Computed values

Calculations on Li-site Cu in Li4SeO5 (C2/c) (Wyck. 8f, x/a = 0.11, y/b = 0.17, z/c = 0.44) with r²SCAN with HSE06 band edges (remark: further charges may be stable) yield a ZPL for capture of a valence-band hole (initial charge state 0) of 2.51 eV, a reorganization energy for hole capture by the q = 0 defect of 0.89 eV, an average vibrational quantum for hole capture by a center of charge 0 of 65 meV, a Huang–Rhys factor S (lower bound, hole capture, q = 0) of 13.7, a classical barrier height Eb for nonradiative h⁺ capture at q = 0 of 0.73 eV and a photoluminescence peak energy for radiative recombination of a valence-band hole with the defect in charge state 0 of 1.62 eV.